{"compound": "bulk zinc blende (F-43m) AlN", "method": "r²SCAN on r²SCAN+rVV10 geometries", "remark": "not checked against measurements", "energy relative to the bulk wurtzite (P63mc) phase [meV per cation]": 48.1}